[r²SCAN+rVV10] (100)-(2×1) Si₀.₅Ge₀.₅ with one Cl on each dimer atom, etch step (*Ge)(*Si)SiCl2 + HCl(g) → (*Si)SiCl3 + *GeH (HCl breaking the Si-Ge back bond; once the site has reacted with 1 HCl), 1.22 nm² cell (remark: includes the strain of a crowded layer; one random arrangement of the alloy): change in zero-point energy from the adsorbed state to the transition state = -0.08 eV, ΔZPE of the transition state relative to the separated reactants = -0.05 eV, ZPE correction to E_ads before reaction = 0.03 eV
[r²SCAN+rVV10] Si(100)-(2×1), with one H on each dimer atom, reaction Si-H* + AlMe2(OiPr) → Si-Me* + AlHMe(OiPr) (ligand's swap with surface hydrogen), 1.18 nm² cell: ΔZPE‡ relative to the adsorbed pre-reaction complex = 0.03 eV, ΔZPE (separated reactants → transition state) = 0.04 eV, change in zero-point energy upon adsorption, before any reaction = 0.00 eV, change in zero-point energy from isolated reactants to isolated products = 0.00 eV